Calculated properties

FrAg$_{2}$CuTe$_{2}$ (space group C2/m, #12) was studied in HSE06, where its ⟨d$_{NN}$⟩ (Te site, 3-fold coordination) equals 2.604 angstrom.